DFT results

Crystal; Case; Method; Remark; Reaction energy (from the separated reactants to the adsorbed products) [eV]
SiO2 (amorphous, dried, strained exposed Si, 1.4 free OH/nm²); "reaction Hf(NMe2)4 → HfC4H12N2* + C2H6N* + C2H6N* (Hf(NMe2)4 = tetrakis(dimethylamido)hafnium) at a full inhibitor layer of butanethiol (bound by BuSH → C4H9S* + H*; 0.7 per nm²), 1.45 nm² cell"; optB88-vdW//r2SCAN+rVV10; "not checked against measurements; one patch of a glass that a learned potential made; the slab has a lower form"; -1.98